Computed values

2H-MoTe2 (space group P63/mmc), (0001) surface, ending in Te over Mo
functional: r²SCAN+rVV10
outward shift δz of outer Te atoms with respect to mid-slab: 0.00 Å